| compound | symmetry | theory | computed E_gap [eV] |
|---|---|---|---|
| Bi1 Na1 Sn1 | P63mc | HSE | 0.00 |